Computed values

CrZr$_{3}$O [#63] / HSE12s / cell volume per atom: 16 Å3/atom
Cs4Cu3AgO4 [Fmm2] / DFT (LDA) / cell volume per atom: 23 Å3/atom